First-principles data

HSE06 predicts that the Mn$_{\mathrm{i}}$-Ga$_{\mathrm{Si}}$ complex in Si (charge +1, spin 5/2, about C3v symmetry, nucleus: Ga with 4 Si at 2.33 to 2.49 Å and 1 Mn at 2.47 Å, part of the defect, 2.47 Å from the atom with the most spin) (remark: the isotropic part lacks core polarization) has a smallest-magnitude principal value of the ⁶⁹Ga hyperfine tensor of -13.2 MHz, an intermediate-magnitude principal value of the ⁶⁹Ga hyperfine tensor of -13.2 MHz and a gallium-69 hyperfine parameter along the principal axis of strongest coupling of -22.0 MHz.

HSE06 predicts that W$_{\mathrm{i}}$ in GaAs (charge +3, spin 3/2, about Td symmetry, nucleus: Ga with 4 As at 2.43 to 2.51 Å, 4.73 Å from the atom with the most spin, mean of 12 alike) (remark: the isotropic part lacks core polarization) has a smallest-magnitude principal value of the ⁶⁹Ga hyperfine tensor of 1.81 MHz, an intermediate-magnitude principal value of the ⁶⁹Ga hyperfine tensor of 1.86 MHz and a gallium-69 hyperfine parameter along the principal axis of strongest coupling of 2.95 MHz.

HSE06 predicts that the Zr$_{\mathrm{Ga}}$-Zn$_{\mathrm{Ga}}$ complex in β-Ga$_{2}$O$_{3}$ [C2/m] (charge +1, spin 1/2, on the Ga site with 4 O at a mean 1.84 Å and the Ga site with 6 O at a mean 2.00 Å, about C1 symmetry, nucleus: Ga with 4 O at 1.83 to 1.88 Å, 3.25 Å from the atom with the most spin) (remark: the isotropic part lacks core polarization) has a smallest-magnitude principal value of the ⁶⁹Ga hyperfine tensor of -28.1 MHz, an intermediate-magnitude principal value of the ⁶⁹Ga hyperfine tensor of -29.3 MHz and a gallium-69 hyperfine parameter along the principal axis of strongest coupling of -29.9 MHz.

HSE06 predicts that Ag on Ga's site in wurtzite GaN [P63mc] (charge 0, spin 1, about Cs symmetry, nucleus: Ga with 4 N at 1.94 to 1.95 Å, 1.94 Å from the atom with the most spin, mean of 2 alike, the higher in axial coupling's size of 2 such) (remark: the isotropic part lacks core polarization) has a smallest-magnitude principal value of the ⁶⁹Ga hyperfine tensor of -28.1 MHz, an intermediate-magnitude principal value of the ⁶⁹Ga hyperfine tensor of -30.5 MHz and a gallium-69 hyperfine parameter along the principal axis of strongest coupling of -31.3 MHz.